| crystal | space group | theory | remark | formation energy [eV per atom] |
|---|---|---|---|---|
| TiSnPt3Se10 | #156 | DFT-HSE06 | doubtful: it includes the strain energy of another functional's geometry | -0.61 |
| Zr2Co4MgZn | #38 | DFT-r2SCAN | doubtful: it includes the strain energy of another functional's geometry | -0.09 |
| URh5Al2 | #139 | DFT-r2SCAN | - | -0.89 |
| PbZrP2O8 | #12 | DFT (LDA) | doubtful: it includes the strain energy of another functional's geometry | -2.72 |